With HSE06 on r²SCAN geometries, we obtain for an O atom (bonded to 3 In and 1 Zn at 1.92 to 2.22 Å) in a-In–Ga–Zn–O with cation ratio In:Ga:Zn = 4:2:3 (sample 5, generated by quenching, no defect introduced) (remark: such values missed their lab check; a learned potential made the glass) an oxygen-17 quadrupolar coupling C_Q of 2.45 MHz. With a mean-field microkinetic model on RPBE//rev-vdW-DF2 (worse than guessing on published processes), we obtain for an AB-type thermal ALD process (A = RhH(PF$_{3}$)$_{4}$, B = Si$_{3}$H$_{8}$) for RhSi on Si-terminated RhSi(011) in the MnP structure (lattice constants b < a < c) (doses: 10 Pa for 2 s then 100 Pa for 10 s, with 5 s purges) (remark: this model missed its lab check; growth from the precursor alone may be false; no growth of RhSi; that may be false, as this functional puts deposition too far uphill) a net growth per cycle (GPC) of Rh at 100 °C of 0.00 atoms/nm², a net growth per cycle (GPC) of Si at 100 °C of 0.00 atoms/nm², a net growth per cycle (GPC) of Rh at 400 °C of 0.00 atoms/nm² and a net growth per cycle (GPC) of Si at 400 °C of 0.00 atoms/nm². Calculations on one added water molecule (whole or as two hydroxyls) in amorphous In-Ga-Zn oxide (In:Ga:Zn = 2:1:3) (at a site beside a void where it rests at charge 0 as two hydroxyls, with O bonded to Zn at 2.16 Å, In at 2.19 Å, Zn at 2.29 Å, and O bonded to Zn at 2.02 Å, Zn at 2.16 Å, In at 2.16 Å) with HSE06 (remark: a learned potential made the glass; not checked against measurements, and a related check on crystals missed; one site in one model) yield a reaction energy for dissociation of the molecule into two hydroxyls of -1.23 eV. Calculations on gaseous Si(allyl)H3 with PBE0-D3(BJ) yield a shortest Si-C distance, centre to ligand of 1.886 Å, a longest Si–C distance from central atom to ligand of 3.735 Å, a R(Si-H), central atom-ligand of 1.488 Å, an intrinsic atomic orbital charge on the central Si of 0.65 e and an atoms-in-molecules (AIM) charge of the central Si atom of 2.71 e. With r²SCAN+rVV10, we obtain for a parallel bilayer of WS2 with its upper layer shifted 1/6 of the cell's long diagonal from AbA AbA stacking (under a vertical pressure of 1 GPa, sites lettered from the bottom, anions in capitals, AbA BcB is at 1/3) (remark: not checked against measurements) an energy (enthalpy) difference with respect to the AbA BcB configuration of 59.25 meV per unit cell, a perpendicular distance between facing atomic planes of neighbouring layers of 3.341 Å and a Δφ (electrostatic potential in vacuum, above minus below) of -12.1 mV. Calculations on CCHCHCCHCO on Ir(111) with optB88-vdW//rev-vdW-DF2 (remark: the same calculation in rev-vdW-DF2 missed its lab check) yield a reaction energy to form it from the gases CH$_{4}$, H$_{2}$O and H$_{2}$ of 6.30 eV. With RPBE ΔSCF on r²SCAN+rVV10 geometries, we obtain for a C atom (in CH3; bonded to 3 H, and to 3 Cu of the surface) of reacted (3-dimethylaminopropyl)dimethylindium (split into C6H15InN (on Cu) and CH3 (on Cu)) on bare Cu(111) (coverage 1.14 per nm²) (remark: not checked against measurements; other products may be lower) a core-level C 1s binding-energy shift (relative to C bonded to 3 H and In in gaseous InMe2(dmp), after adding the adsorbate-free surface's work function) of -0.30 eV. With scalar-relativistic MP2, we obtain for the isolated neutral B–Sc diatomic system (spin-polarized (unrestricted), lowest state found) (remark: unlike r2SCAN's) a net number of unpaired electrons at 0.2 Å of 0.00. Calculations on the SiCH3* → CH3* + Si* step on the Si-terminated Mo3Si(110) slab with harmonic transition-state theory on rev-vdW-DF2 (remark: this method missed its lab check on barriers) yield a log10 k$_{fwd}$ (s⁻¹) at 200 °C of 1.6, a log10 k$_{fwd}$ (s⁻¹) at 300 °C of 3.5, a log10 k$_{fwd}$ (s⁻¹) at 400 °C of 4.8 and a base-10 logarithm of the per-site reverse rate constant in s⁻¹ at 300 °C and unit coverages of 4.2. With r2SCAN, we obtain for a Ga atom (bonded to 4 O; 3.92 Å from the defect) at an O vacancy holding one H (charge +1; as H on metal; the missing O was bonded to 3 Ga; nearest metals Ga at 1.8 Å, Ga at 2.2 Å, Ga at 2.4 Å, Ga at 3.3 Å and Ga at 3.5 Å) in amorphous ternary oxide containing gallium and zinc in a mole ratio of 5 to 1 (remark: not checked against measurements; a learned potential made the glass; without the cell's charged background, about 0.2 eV higher per unit of positive charge; with the core hole its sign may differ) an initial-state ΔBE(Ga 1s) vs. the Ga mean in the defect-free film of 0.26 eV and a Ga 1s binding energy shift without final-state effects, relative to the same atom in the absence of the defect of -0.03 eV. With r²SCAN+rVV10, we obtain for zinc blende AlN co-doped with 12.5% Mg and 12.5% Zr on the cation sites (unstressed, disorder represented by a single Al$_{36}$Mg$_{6}$Zr$_{6}$N$_{48}$ quasirandom cell) (remark: not checked against measurements) a lattice constant a of 4.483 Å. Calculations on the gas-phase reaction Ga(iPr)3 + H2O → Ga(iPr)2(OH) + C3H8 with transition-state theory on ωB97M(2)//PBE0-D3(BJ) (remark: not checked against measurements; the barrier from the reactants' complex may be much higher) yield a lg(k′/s⁻¹) at 200 °C and 100 Pa coreactant partial pressure, pseudo-first-order of -2.5, a lg(k′/s⁻¹) at 300 °C and 100 Pa coreactant partial pressure, pseudo-first-order of -1.6 and a lg(k′/s⁻¹) at 400 °C and 100 Pa coreactant partial pressure, pseudo-first-order of -1.0.